ZrO2 in P42/nmc, Fe on Zr's site by r²SCAN → unpaired electron count at charge +1 3, unpaired electron count at charge 0 4, unpaired electron count at charge -1 5, unpaired electron count at charge -2 4, on-site magnetic moment of Fe in the +1 charge state, integrated over the PAW sphere 2.62 μB, on-site magnetic moment of Fe in the 0 charge state, integrated over the PAW sphere 3.40 μB